Calculated properties

| compound | system | functional | remark | log10 of the equilibrium site occupancy (fraction of sites) by the intact molecule at 250 °C, neglecting reactions |
|---|---|---|---|---|
| amorphous HfO₂ surface with an OH density of 6.7 nm⁻² | trichloro(cyclopentadienyl)hafnium adsorbed on a full inhibitor layer of acetylacetone (enol) (bound by Hacac + OH* → C5H7O2* + H2O; 3.3 per nm²), in-plane cell area 1.19 nm², pressure of the gas 10 Pa | transition-state theory on ωB97M-V//r2SCAN+rVV10 | not checked against measurements; one patch of a glass that a learned potential made; with estimated vibrations | -8.2 |